Calculated properties

With PBEsol (partly with r²SCAN force constants) + T-matrix and Boltzmann transport, we obtain for Er on the Zn site (Er_Zn) in ZnInGaO4 (R3m) (ordered model, charge +1, no free-carrier scattering, 1e20 defects/cm³, 300 K, relaxation-time approximation) (remark: the same calculation in r2SCAN missed its lab check on dopants that give free carriers; the defect's scattering is probably a little low; the real, disordered material conducts heat much less well) a phonon MFP Λ at κ_cum/κL = 50% of 170 nm.